monoclinic Cs$_2$TiTe$_2$S [C2/m] | r2SCAN+rVV10 | 5p orbital population per Te atom (occupied states): 4.9 | occupied Te 5p band center relative to the valence band maximum: -0.87 eV | 3p orbital population per S atom (occupied states): 4.8 | occupied S 3p band center relative to the valence band maximum: -2.72 eV